DFT results

Task: estimate the HSE06 result for O replacing F (OF) (next to 1 Zn) in Fr₂ZnF₄ [I4/mmm] (1 in 20).
Answer: calculated highest occupied to lowest unoccupied eigenvalue gap 2.907 eV, net spin magnetization integrated over the cell 1 μB and largest single-site spin moment (m_max) 0.740 μB

Q: What does r²SCAN+D3(BJ) give for Sb replacing Sn (SbSn) (next to 6 Se) in HfSnS₂Se₂ [P3m1] (1 in 8) (remark: doubtful: the moment doesn't fit the electron count, so bands are partly filled on this k-mesh)?
A: The calculated highest occupied to lowest unoccupied eigenvalue gap is 0.000 eV.

Q: What does GW (G0W0 from r²SCAN) give for a neutral missing P atom (VP) (site 1 of 2) in K₂P₃ [Fddd] (40-atom cell)?
A: The calculated highest occupied to lowest unoccupied eigenvalue gap is 1.457 eV.

Q: What does DD-RSH-CAM give for a neutral Zr antisite on the vanadium site (Zr_V) in ZrVO₄F [C2/m] (28-atom cell)?
A: The calculated highest occupied to lowest unoccupied eigenvalue gap is 3.900 eV, the net spin magnetization integrated over the cell is 1 μB and the largest single-site spin moment (m_max) is 0.497 μB.

Q: What does PBEsol give for a neutral missing Ge atom (VGe) (site 1 of 2) in GeSi₂ [P2/m] (48-atom cell)?
A: The calculated highest occupied to lowest unoccupied eigenvalue gap is 0.000 eV.

Q: What does r²SCAN+rVV10 give for Zn replacing Ni (ZnNi) in BaTiNiP₂ [I4̄m2] (1 in 5)?
A: The calculated highest occupied to lowest unoccupied eigenvalue gap is 0.000 eV.

Q: What does LDA give for Cd substituting for Si in Si [Ia-3] (1 in 64)?
A: The calculated highest occupied to lowest unoccupied eigenvalue gap is 0.000 eV.

Task: estimate the DD-RSH-CAM result for a neutral missing Bi atom (VBi) in BiGaO₃ [P1̄] (30-atom cell).
Answer: calculated highest occupied to lowest unoccupied eigenvalue gap 4.127 eV, net spin magnetization integrated over the cell 3 μB and largest single-site spin moment (m_max) 0.874 μB